- bare Ru(0001) surface, one impact of a neutral 15 eV Ar atom, incident along the normal, aimed at a point 0.1 Å from the middle of the widest gap between the top atoms, on a line that passes 1.46 Å from Ru at the top and 1.58 Å from Ru at the top, slab at 0 K, depths below the host's highest atom, negative above it: r²SCAN molecular dynamics (remark: one trajectory, not a mean) projectile KE after 56.7 fs 1.05 eV, projectile KE after 76 fs 3.41 eV, projectile KE after 91.2 fs 4.21 eV, projectile KE after 105.4 fs 4.44 eV, projectile KE after 119.4 fs 4.48 eV, projectile KE after 133.4 fs 4.46 eV
- diamond cubic elemental silicon, interstitial Ti atom, charge +1, spin 3/2, about Td symmetry, nucleus: Si with 4 Si at 2.36 Å, 8.06 Å from the atom with the most spin, mean of 24 alike: r²SCAN on HSE06 geometries Voronoi spin population of the atom 0.003 electrons
- a free-standing (100) film of 6 cation layers cut from antipolar orthorhombic (Pbca) HfO2, indexed on a 10.0 × 5.2 × 5.0 Å cell, 2×1 cell, bare: one-shot HSE06 on r²SCAN+rVV10 orbitals and geometries (remark: not checked against measurements; the k-mesh can miss a band edge) energy from the valence band maximum to the vacuum level (average of both surfaces) 8.88 eV, electron affinity E$_{vac}$ − E$_C$ (avg. of both sides) 3.31 eV, calculated bandgap (counting any surface states) 5.57 eV
- loss of one F atom from adsorbed SiFI2 to the Co/Si-terminated CoSi(100) surface, leaving SiI2* and F*: harmonic transition-state theory on r²SCAN+rVV10//rev-vdW-DF2 (remark: the same calculation in rev-vdW-DF2 missed its lab check on barriers; the slab's lower magnetic state isn't used) log10 of the forward rate constant in s⁻¹ at 200 °C -5.2, log10 of the forward rate constant in s⁻¹ at 300 °C -2.0, log10 of the forward rate constant in s⁻¹ at 400 °C 0.2, log10(k$_{rev}$/s⁻¹) at 300 °C, per site at unit coverages -1.4
- B at the Σ5 (210)[001] symmetric tilt grain boundary in fcc Cu, interstitial, 1.17 solute atoms per nm²: r2SCAN nearest-neighbour B–Cu spacing (minimum) 2.09 Å, Bader charge on the boron solute -0.35 e, normal expansion relative to the clean grain boundary 0.07 Å
- gas-phase reaction VCp2 → VCp + Cp: a collision-limit estimate on CCSD(T)//PBE0-D3(BJ) (remark: not checked against measurements) common logarithm of an upper bound on the high-pressure-limit rate constant in s⁻¹ at 200 °C -35.4, common logarithm of an upper bound on the high-pressure-limit rate constant in s⁻¹ at 300 °C -25.7, common logarithm of an upper bound on the high-pressure-limit rate constant in s⁻¹ at 400 °C -18.8
- underdense amorphous InGaZnO$_4$ of density 5.24 g/cm³, O atom (neighbours Ga at 1.85 Å (which has 4 O), Ga at 1.91 Å (5 O), Ga at 1.92 Å (4 O)), defect-free, quenched sample 2, 1 eV broadening, energy scale calibrated to ZnO's measured peak: r²SCAN with half a core hole (remark: such values missed their lab check; a learned potential made the glass) oxygen K-edge XAS onset (0.25 Mb cross-section threshold) 533.22 eV, centre of gravity of the oxygen K-edge X-ray absorption spectrum over 528–548 eV 539.31 eV, O K-edge XANES peak energy (peak 1 of 4) 535.1 eV, energy of the 2nd of 4 peaks in the O K-edge XANES 536.9 eV, oxygen K-edge NEXAFS peak position (3rd peak out of 4) 543.1 eV, location of the 4th of 4 maxima in the O K-edge absorption cross-section 546.7 eV
- Ni–Rh pair (neutral atoms, isolated), lowest electronic state found, the interaction energy over the bare nuclei's repulsion: scalar-relativistic r²SCAN (remark: not checked against measurements) interatomic screening function at 1.3 Å separation 0.00179, interatomic screening function at 1.4 Å separation 0.00109, interatomic screening function at 1.5 Å separation 0.000610, interatomic screening function at 1.6 Å separation 0.000275, interatomic screening function at 1.8 Å separation -9.27e-05, interatomic screening function at 2 Å separation -0.000235
- near-interface Ge dangling bond with two Si and one Ge back-bonds at SiO$_2$ on strain-relaxed Si$_{0.5}$Ge$_{0.5}$(001), 0.9 Å into the Si0.5Ge0.5 from interface 1, total charge 0, reaction: Ge• + H2O → Ge-OH + H: r²SCAN+rVV10 (remark: one path at one site in one model; the released atom ends up bonded, not free; the products have a lower arrangement; not checked against measurements) E$_{FS}$ relative to neutral DB + H$_2$O(g) 0.15 eV
- O-deficient, Sc-doped monoclinic ZrO$_2$ (P21/c), 6.25% of cation sites holding Sc and 1.56% of O sites empty for charge neutrality, clamped to the polar phase's (111) plane at 0% biaxial strain, in its own lowest orientation, one quasi-random Zr30Sc2O63 cell: r²SCAN+rVV10 (remark: not checked against measurements; the monoclinic phase is strongly distorted) smallest pseudocubic lattice constant 5.092 Å, intermediate edge length of the pseudocubic cell 5.182 Å, longest edge of the pseudocubic cell 5.382 Å
- gas-phase DEA reaction WO$_2$S + e⁻ → WOS⁻ + O: ωB97M-V//ωB97X-D3(BJ) (remark: not checked against measurements) thermodynamic energy threshold E$_{thr}$ at 0 K 3.89 eV
- α-cristobalite SiO$_2$(101) with 4.9 Q³ silanols/nm², Mo atom (in CHCl3MoO2; bonded to 2 O and 3 Cl, and to O of the surface) of the adsorbed product of the step O-MoCl4* + HCOOH → O-MoCl3(O2CH)* + HCl (earlier: MoCl5 binds at O-H and loses Cl as HCl), coverage 0.61 per nm²: PBEsol ΔSCF on r²SCAN+rVV10 geometries (remark: not checked against measurements; the product may have lower forms; less sure, as electrons probably drifted into a level that the hole pulls down; about the mean of a spin-split line; functionals disagree widely; less sure for a transition metal in a compound) core-level Mo 3d5/2 binding-energy shift (relative to Mo bonded to 6 C in gaseous hexacarbonylmolybdenum) 3.32 eV